DFT results

Calculations on hexagonal Sn1 Ti1 (space group P6_3/mmc) with GGA-PBEsol (remark: without LO-TO splitting) yield a highest-frequency Γ mode without LO–TO splitting of 273 cm⁻¹.
Calculations on monoclinic Au3 Cs3 F3 K1 Rb2 (space group Cm) with GGA-PBEsol (remark: without LO-TO splitting) yield a highest-frequency Γ mode without LO–TO splitting of 197 cm⁻¹.
With PET-OMat-S (machine-learned potential), we obtain for tetragonal Mg3 Rh4 Ti1 (space group P4/mmm) (remark: without LO-TO splitting) a highest-frequency Γ mode without LO–TO splitting of 332 cm⁻¹.
Calculations on rhombohedral C1 Sn9 (space group R3m) with r²SCAN (remark: without LO-TO splitting) yield a highest-frequency Γ mode without LO–TO splitting of 523 cm⁻¹.